r2SCAN+U, an upper bound gives MnGa₃O₆ [P1] a polarisation reversal barrier of 151.7 meV atom⁻¹.
r2SCAN+U, an upper bound gives Pb₂FeNbO₆ [I4mm] a polarisation reversal barrier of 13.2 meV atom⁻¹.